{"compound": "rhombohedral ordered Sn0.75Ge0.25Br2", "space_group": "R-3m", "method": "r2SCAN", "band gap Eg neglecting spin-orbit coupling (r2SCAN) [eV]": 2.21}
{"compound": "orthorhombic PtBiAgS3", "space_group": "P212121", "method": "r2SCAN", "band gap Eg neglecting spin-orbit coupling (r2SCAN) [eV]": 0.92}